formula; case; method; remark; passivation reaction energy (negative if exothermic) exchanging atoms with F2 molecules and O2 molecules (Fermi level at mid-gap of monolayer WSe2) [eV]
an O dangling bond (backed by two Al) with F in place of the O near the interface of amorphous Al2O3 on monolayer WSe2; 1.3 Å into the amorphous Al2O3 from interface 1; HISS; "one site in one model; the defect moves or rebonds away from this site; not checked against measurements"; -1.02